Calculated properties

Sc4Rh2Ga (R-3m), (0001) surface, 14.5 Å film by PBEsol -> surface formation energy 1.12 J/m^2